* cubic AlSc (space group Pm3̄m), freestanding 1.85 nm thick membrane with (111) surface orientation, made, conduction along [101̄] at 300 K, 19 layers of atoms, each face ending in aluminum: RPBE on rescaled r2SCAN geometries (remark: not checked against measurements) width-normalized ballistic conductance at ΔEF = -0.2 eV 6.62 G₀/nm, width-normalized ballistic conductance at ΔEF = -0.1 eV 6.35 G₀/nm, width-normalized ballistic conductance at ΔEF = +0.1 eV 4.65 G₀/nm, width-normalized ballistic conductance at ΔEF = +0.2 eV 6.62 G₀/nm